First-principles data

Task: estimate the strained cells' stresses (r2SCAN) result for CuHgZnInTe4 (I-4) (temperature: 900, bands: hse06, carriers: holes, doping: 19).
Answer: P-wave modulus (AMSET input) 74 GPa

Q: What does strained cells' stresses (r2SCAN+rVV10) give for CsIn5Te8 (P2, no. 3) (temperature: 600, bands: hse06, carriers: holes, doping: 19)?
A: The P-wave modulus (AMSET input) is 32 GPa.

Task: estimate the strained cells' stresses (r2SCAN) result for Na6LaBi3 (R-3m) (temperature: 900, bands: hse06, carriers: electrons, doping: 19).
Answer: P-wave modulus (AMSET input) 51 GPa

Task: estimate the strained cells' stresses (r2SCAN) result for CuHg2AlTe4 (I-42m, no. 121) (temperature: 600, bands: hse06, carriers: holes, doping: 19).
Answer: P-wave modulus (AMSET input) 72 GPa

Q: What does strained cells' stresses (r2SCAN) give for LuCu2InTe4 (I-4, no. 82) (temperature: 600, bands: hse06, carriers: holes, doping: 19)?
A: The P-wave modulus (AMSET input) is 66 GPa.

Task: estimate the strained cells' stresses (r2SCAN+rVV10) result for Tl2InGaTe4 (P42/mcm).
Answer: P-wave modulus (AMSET input) 50 GPa

Task: estimate the strained cells' stresses (r2SCAN+U) result for Zn2Mo3O8 (P63mc).
Answer: P-wave modulus (AMSET input) 291 GPa

Q: What does strained cells' stresses (r2SCAN+rVV10) give for SnS (P213) (temperature: 300, bands: hse06, carriers: holes, doping: 19)?
A: The P-wave modulus (AMSET input) is 38 GPa.

Q: What does strained cells' stresses (r2SCAN) give for β-AgGaO2?
A: The P-wave modulus (AMSET input) is 133 GPa.

Task: estimate the strained cells' stresses (r2SCAN+rVV10) result for CaSb2Te4 (R-3m, no. 166).
Answer: P-wave modulus (AMSET input) 59 GPa

Task: estimate the strained cells' stresses (r2SCAN) result for Ba2GeP4 (I-42d) (temperature: 600, bands: hse06, carriers: electrons, doping: 19).
Answer: P-wave modulus (AMSET input) 86 GPa

Q: What does strained cells' stresses (r2SCAN+rVV10) give for ordered Ge1.5Si0.5Te3 (R3, no. 146) (temperature: 600, bands: hse06, carriers: electrons, doping: 19)?
A: The P-wave modulus (AMSET input) is 31 GPa.

Task: estimate the strained cells' stresses (r2SCAN) result for RaTaNbSe4 (Pbcm, no. 57).
Answer: P-wave modulus (AMSET input) 108 GPa

Task: estimate the strained cells' stresses (r2SCAN) result for PdBr2 (Pnnm) (temperature: 600, bands: hse06, carriers: electrons, doping: 19).
Answer: P-wave modulus (AMSET input) 19 GPa

Task: estimate the strained cells' stresses (r2SCAN+rVV10) result for Ag3AuIn2Ga2Te8 (P-4).
Answer: P-wave modulus (AMSET input) 70 GPa

Q: What does strained cells' stresses (r2SCAN) give for Se2S (P2/c, no. 13) (temperature: 900, bands: hse06, carriers: electrons, doping: 19)?
A: The P-wave modulus (AMSET input) is 20 GPa.

Q: What does strained cells' stresses (r2SCAN) give for CuAu3Ga2Al2Te8 (P-4)?
A: The P-wave modulus (AMSET input) is 84 GPa.

Q: What does strained cells' stresses (r2SCAN) give for La3Au3Bi4 (I-43d, no. 220) (temperature: 900, bands: hse06, carriers: holes, doping: 19)?
A: The P-wave modulus (AMSET input) is 118 GPa.

Q: What does strained cells' stresses (r2SCAN+rVV10) give for NaAlSn4Ge (P1, no. 1) (temperature: 900, bands: hse06, carriers: holes, doping: 19)?
A: The P-wave modulus (AMSET input) is 78 GPa.

Q: What does strained cells' stresses (r2SCAN+rVV10) give for Cs2PdC2 (P-3m1, no. 164) (temperature: 600, bands: hse06, carriers: electrons, doping: 19)?
A: The P-wave modulus (AMSET input) is 52 GPa.

Q: What does strained cells' stresses (r2SCAN+rVV10) give for ordered Ga0.5Al0.5Sb (R3m, no. 160)?
A: The P-wave modulus (AMSET input) is 101 GPa.

Q: What does strained cells' stresses (r2SCAN) give for Sr3BiN (Pm-3m) (temperature: 900, bands: hse06, carriers: holes, doping: 19)?
A: The P-wave modulus (AMSET input) is 101 GPa.

Task: estimate the strained cells' stresses (r2SCAN+rVV10) result for Sb2Te3 (Pnma) (temperature: 600, bands: hse06, carriers: electrons, doping: 19).
Answer: P-wave modulus (AMSET input) 36 GPa

Q: What does strained cells' stresses (r2SCAN) give for Cd2Te3O8 (C2/c, no. 15) (temperature: 900, bands: hse06, carriers: electrons, doping: 19)?
A: The P-wave modulus (AMSET input) is 61 GPa.